Computed values

[r2SCAN+rVV10] bare monoclinic HfO2(001), Al atom (in C4H10Al; bonded to 2 C, and to 2 O of the surface) of reacted AlEt3 (split into C4H10Al (on Hf and O) and C2H5 (on Hf)), coverage 0.95 per nm² (remark: the surface is metastable, as it has a lower form; other products may be lower): shortest bond length Al-C = 1.96 Å, longest bond length Al-C = 2.04 Å, shortest bond length Al-O (to the surface) = 1.79 Å, longest bond length Al-O (to the surface) = 1.83 Å, height above the adsorbate-free surface's top heavy atom = 1.3 Å
[r2SCAN+rVV10] clean InAs(110) surface, Al atom (in C2H6Al; bonded to 2 C, and to 2 As of the surface) of the adsorbed product of the step AlMe3 → AlMe2* + Me*, at a coverage of 0.64/nm² (remark: the product may have lower forms): shortest bond length Al-C = 1.95 Å, longest bond length Al-C = 1.98 Å, shortest bond length Al-As (to the surface) = 2.57 Å, longest bond length Al-As (to the surface) = 2.70 Å, height above the adsorbate-free surface's top heavy atom = 1.3 Å